crystal & system & theory & remark & etch product desorption energy [eV] \\
\hline
LaF₃(0001) & reaction La(CF3COO)* + 2 F* → La vacancy + LaF2(CF3COO)(g) at a top La atom (originally bonded to 9 F), 1.33 nm² surface cell & rev-vdW-DF2//r2SCAN+rVV10 & not checked against measurements & 5.25 \\
alpha-AlF₃(11-20) & reaction Al(CO)2* + 3 F* → Al vacancy + AlF3(CO)2(g) at a top Al atom (originally bonded to 5 F), 1.39 nm² surface cell & rev-vdW-DF2//r2SCAN+rVV10 & not checked against measurements; a state may be metastable & 3.18 \\
MnCl2(10-14) & reaction MnH* + Cl* → Mn vacancy + MnHCl(g) at a top Mn atom (originally bonded to 5 Cl), 1.58 nm² cell & RPBE//r2SCAN+rVV10 & not checked against measurements & 1.17 \\
β-ZrF4(100) with one added ZrF4 unit & reaction Zr(dmae)* + 3 F* → ZrF3(dmae)(g) (dmae = 2-dimethylaminoethoxide) at the added Zr atom (originally bonded to 6 F), 1.54 nm² cell & r2SCAN+rVV10 & not checked against measurements & 2.88 \\
amorphous HfOF2 & reaction Hf(py)2* + 4 F* → Hf vacancy + HfF4(py)2(g) (py = pyridine) at a top Hf atom (originally bonded to 6 F), 1.39 nm² cell & HSE06-D3(BJ)//r2SCAN+rVV10 & not checked against measurements; a state may be metastable; one site of one small amorphous model & 3.45 \\
m-HfO₂(-111) fluorinated to 18.3 F per nm² & reaction Hf(CF3COO)2* + 2 F* → Hf vacancy + HfF2(CF3COO)2(g) at a top Hf atom (originally bonded to 6 F; already out on the surface, 6.3 Å from its lattice site), restructured surface, 1.31 nm² supercell & ωB97M-V//r2SCAN+rVV10 & not checked against measurements; the surface has many rebuilt forms, and lower ones may exist; the surface is metastable, as it has a lower form & 3.80 \\
(111) face of β-PbF₂ & reaction Pb(TMEDA)* + 2 F* → Pb vacancy + PbF2(TMEDA)(g) (TMEDA = tetramethylethylenediamine) at a top Pb atom (originally bonded to 7 F), 1.35 nm² surface cell & ωB97M-V//r2SCAN+rVV10 & not checked against measurements; the vacancy's form may be peculiar to r2SCAN+rVV10 & 2.58 \\
fluorinated In₂O₃(111) surface of the bixbyite phase at a F coverage of 3.4 nm⁻² & reaction In(THF)* + 3 F* → In vacancy + InF3(THF)(g) at a top In atom (originally bonded to 3 O and 3 F), 1.78 nm² surface cell & ωB97M-V//r2SCAN+rVV10 & not checked against measurements; a state may be metastable & 6.03 \\
FeCl₂(10-14) & reaction Fe(NH3)* + 2 Cl* → Fe vacancy + FeCl2(NH3)(g) at a top Fe atom (originally bonded to 5 Cl), 1.50 nm² surface cell & rev-vdW-DF2//r2SCAN+rVV10 & not checked against measurements; includes a rearrangement of the surface; its electronic state is in doubt; the vacancy's form may be peculiar to r2SCAN+rVV10 & 1.29 \\
YF₃(010) & reaction YI3* → Y vacancy + YI3(g) at a top Y atom (originally bonded to 8 F), 1.66 nm² surface cell & HSE06-D3(BJ)//r2SCAN+rVV10 & not checked against measurements & 6.08 \\
MgCl₂(10-14) & reaction Mg(dmae)* + Cl* → Mg vacancy + MgCl(dmae)(g) (dmae = 2-dimethylaminoethoxide) at a top Mg atom (originally bonded to 5 Cl), 1.56 nm² surface cell & rev-vdW-DF2//r2SCAN+rVV10 & not checked against measurements & 3.72 \\
LaCl₃(10-10) & reaction La(CF3COO)* + 2 Cl* → La vacancy + LaCl2(CF3COO)(g) at a top La atom (originally bonded to 8 Cl), 1.96 nm² surface cell & RPBE//r2SCAN+rVV10 & not checked against measurements & 2.21 \\